Simulation summary

Q: What does r2SCAN give for interstitial Si near the interface of HfO2/SiO2 on Si(001) (2.5 Å into the amorphous HfO2 from interface 2, the first interface of SiO2 with HfO2, bonded to 1 Hf + 3 O at charge +2, bonded to 1 Hf + 3 O at charge 0) (remark: one site in one model; shallow levels aren't counted; includes a wider rearrangement of the stack)?
A: The Fermi-level-independent charge state within the band gap of Si is 2 e.

Q: What does HSE06 give for a regular Si-Si bond with added NH near the interface of Si4O5N2 on Si(001) (0.1 Å into the amorphous Si4O5N2 from interface 2) (remark: one site in one model; shallow levels aren't counted; a lower structure may be missing; the passivant doesn't stay bonded at the defect; the defect moves or rebonds away from this site)?
A: The Fermi-level-independent charge state within the band gap of Si is 0.00 e.

Q: What does HSE06 give for an N vacancy with added H near the interface of Si3N4 on Si(001) (3.7 Å into the amorphous Si3N4 from interface 1) (remark: one site in one model; shallow levels aren't counted)?
A: The Fermi-level-independent charge state within the band gap of Si is 0.00 e.

Task: estimate the HSE06 result for an O vacancy near the interface of Hf0.5Zr0.5O2/SiO2 on the (001) surface of Si (2.1 Å into the amorphous SiO2 from interface 2, the first interface of SiO2 with Hf0.5Zr0.5O2, at a site bonded to 2 Si) (remark: one site in one model; shallow levels aren't counted).
Answer: Fermi-level-independent charge state within the band gap of Si 0.00 e

Q: What does HISS give for a near-interface Si DB (three Si back bonds) with extra Cl in Al2O3/Si(001) (0.6 Å deep in Si, interface 2, bottom Si(001)/Al2O3 interface) (remark: one site in one model; shallow levels aren't counted; a lower structure may be missing)?
A: The Fermi-level-independent charge state within the band gap of Si is 0.00 e.

Q: What does HSE06 give for a Si dangling bond (backed by two N and one O) with added O near the interface of Si2N2O on Si(001) (3.4 Å into the amorphous Si2N2O from interface 2) (remark: one site in one model; shallow levels aren't counted; a lower structure may be missing; the passivant also bonds to other atoms)?
A: The Fermi-level-independent charge state within the band gap of Si is -1 e.

Q: What does TASK give for O interstitial near the interface of SiO2 on Si(001) at +1.5% biaxial strain (8.3 Å into the Si from interface 1, bonded to 2 Si at charge 0) (remark: one site in one model; shallow levels aren't counted)?
A: The Fermi-level-independent charge state within the band gap of Si is 0.00 e.